[DFT-LDA] U2PN2 (10-11) surface in No. 164, 8.7 Å thick: spin polarisation near the Fermi level = 46.45 %, largest spin moment on one atom = 1.039 μB
[HSEsol] MgPtCuIn (110) surface in No. 216, 11.2 Å thick: work function = 4.27 eV
[rVV10] RhBr3 in No. 12: hole mass (harmonic mean over directions) = 1.707 m_e
[HSE] Sr2Ca in No. 139: theoretical band gap = 0.00 eV
[HSE] PdNi2Si2 in No. 127, neutral silicon vacancy (V_Si), vs. pure elements, 30 atoms/cell (remark: doubtful: it includes the strain energy of another functional's geometry): defect formation energy = 1.67 eV
[GGA-PBEsol] Pt4Cu3Sn in I4/mmm, (100) surface, 4.0 Å film: theoretical band gap = 0.00 eV
[vdW-DF-cx] Mg3HgSe4 in No. 31, gold dopant on a mercury site (Au_Hg), substitution level 1/4: net spin moment of the cell = 0.997 μB, largest spin moment on one atom = 0.266 μB
[GGA-PBEsol] Ti2Rh in No. 139, ruthenium dopant on a rhodium site (Ru_Rh), substitution level 1/9 (remark: doubtful): substitution energy = 0.26 eV
[HSE] Li, (0001) film, about 15 Å thick: density of states within about 0.2 eV of the Fermi level = 0.418 states/eV per atom
[HSE] Sn3GeSi12 in No. 8, neutral tin vacancy (V_Sn) (next to 3 Si and 1 Sn), 32-atom supercell: density of states within about 0.4 eV of the Fermi level = 0.089 states/eV per atom
[DFT-LDA] ZrSnS4 in No. 26, sheet, layer count 2: electron affinity = 6.59 eV
[r²SCAN] AuAsTe (001) surface in No. 12, 13.1 Å thick: surface energy = 0.12 J/m²
[AM05] FeIr3 in Pm-3m, Mg substituting for Fe, 1 in 8: density of states within about 0.4 eV of the Fermi level = 1.199 states/eV per atom, spin polarisation near the Fermi level = 16.60 %, largest spin moment on one atom = 2.406 μB
[DFT-LDA] BaRu2As2, (101) film, about 8 Å thick (on the ordered crystal's own axes), with P for the outermost As: work function = 4.30 eV
[r²SCAN] LaRhAl5 in No. 123: lattice constant a = 4.361 Å, lattice constant c = 7.106 Å
[r²SCAN] Fe2Nb2O7 in C2/m, (010) surface, 12.1 Å film: net moment = 0.73 μB per atom
[r2SCAN+D3(BJ)-ATM] BaBi2O6 in No. 162, selenium dopant on an oxygen site (Se_O), substitution level 1/18: substitution energy = 2.07 eV
[r²SCAN] kesterite Cu2ZnGeTe4, cobalt dopant on a germanium site (Co_Ge), substitution level 1/4 (remark: doubtful: the moment doesn't fit the electron count, so bands are partly filled on this k-mesh): net spin moment of the cell = 1.728 μB, largest spin moment on one atom = 2.112 μB
[GGA-PBEsol] MgGeSbAs in No. 24: volume = 27.7 Å³ per atom
[DFT-LDA] Ba2AuSe (100) surface in No. 59, 9.1 Å thick: density of states within about 0.2 eV of the Fermi level = 0.524 states/eV per atom
[GGA-PBEsol] Mg2ScSn3, (100) film, ~9 Å thick ({110} of the parent tetragonal lattice), outermost Mg replaced by Zn: density of states within about 0.2 eV of the Fermi level = 0.562 states/eV per atom
[GGA-PBEsol] Sc5Si3 in No. 193, gadolinium dopant on a scandium site (Gd_Sc) (8-fold site), substitution level 1/20: substitution energy = 0.67 eV
[HSE] La6Pd12PtZn4 in Amm2, close pair (remark: doubtful: it includes the strain energy of another functional's geometry): interaction energy of the pair (negative for attraction) = 0.542 eV
[vdW-DF-C09] SrMg4Ag2 in P42/mnm, (001) surface, 9.1 Å film: work function = 2.87 eV